Ag2Ni2RhO6 (space group C2/m) by r2SCAN+U → site-resolved magnetic moment (Ag) -0.08 μB, site-resolved magnetic moment (Ni) 1.20 μB, site-resolved magnetic moment (Rh) -0.50 μB
FeCrO3 (space group R-3) by r2SCAN+U → band gap pressure coefficient -6.1 meV/GPa, calculated band gap volume deformation potential 1.34 eV, calculated slope of the minimum direct gap vs. ln(V/V0) 1.17 eV, logarithmic volume derivative of the magnetic moment 0.22, bulk modulus 221 GPa
hexagonal GdPdP (space group P6₃/mmc, #194) by r²SCAN → L* value 73, a* 3, CIELAB b* 8, chroma C* 8
LaIrIn (space group C2/m) by r²SCAN → L* value 76, a* 0.00, CIELAB b* 2, chroma C* 2
Y3Mg3IrPd2 (space group P-62m) by r²SCAN → formation enthalpy -0.69 eV/atom
orthorhombic Sc₅TiPd₆ (space group Immm, #71) by r²SCAN → NN Ti–Pd separation 2.70 angstrom, NN Sc–Pd separation 2.79 angstrom
tetragonal Rb₂TiBr₄F₂ (space group I4/mmm, #139) by r2SCAN+rVV10 → volume 28.2 Å3/atom
Ca3Cu2Al9 (space group Immm) by r²SCAN → plasma frequency ωp 4.28 eV, rms Fermi velocity ⟨v_F²⟩^(1/2) 6.60 ×10⁵ m/s, resistivity–mean free path product (ρλ) 18.4 ×10⁻¹⁶ Ω m², minimum plasma energy ħω_p 3.58 eV, maximum plasma frequency 4.74 eV, ρ0λ along the best axis 15.1 ×10⁻¹⁶ Ω m²
monoclinic Ca₂Ru₂Ga₃ (space group C2/m, #12) by r²SCAN → formation enthalpy -0.39 eV/atom
tetragonal CoNi₂InC (space group P4/mmm, #123) by r²SCAN → In 5p orbital occupancy per atom 2.4, EF-referenced center of mass of the occupied In 5p partial DOS -4.14 eV, C 2p orbital occupancy per atom 3.5, EF-referenced center of mass of the occupied C 2p partial DOS -5.57 eV
rhombohedral KTlAl₂Br₈ (space group R3̄, #148) by r2SCAN+rVV10 → volume 33.1 Å3/atom
AlPO4 (space group P6222) by r²SCAN → mean Bader atomic volume of aluminum 3.5 Å3, mean Bader atomic volume of phosphorus 2.6 Å3, mean Bader atomic volume of oxygen 19.7 Å3
trigonal SrMgAg₂Al₂ (space group P3̄m1, #164) by r²SCAN → Sr 4d PDOS at EF (states/eV/Sr atom) 0.58, Ag 4d PDOS at EF (states/eV/Ag atom) 0.049, Al 3p PDOS at EF (states/eV/Al atom) 0.58
trigonal Sr₃Mn₂WO₉ (space group P3̄m1, #164) by HSE06 → calculated energy gap for one spin direction 3.71 eV
ZrAgAu2 (space group Pmmn) by r²SCAN → mean Bader atomic volume of zirconium 13.4 Å3, mean Bader atomic volume of silver 16.9 Å3, mean Bader atomic volume of gold 21.4 Å3
triclinic C₁₆H₂₀Cl₂FeMnN₆O₂ (space group P1̄, #2) by r2SCAN+rVV10 → effective mass of holes at 21° to the bc-plane normal 15 mₑ, effective hole mass along a direction 16 degrees from the crystallographic b axis 43 mₑ